Calculated properties

| crystal | system | functional | F-S distance at the transition state (a bond that the reaction breaks) [Å] | lower bound on the transition state's imaginary frequency [cm-1] |
|---|---|---|---|---|
| (111)-oriented nickel with a clean surface | etch step SF6(g) → 3 F (each on 1 Ni) + SF3 (near the surface, with no covalent bond to it), where the SF3 is held as a cation (SF6 breaking its S-F bond), 0.83 nm² cell | r²SCAN+rVV10 | 1.71 | 430 |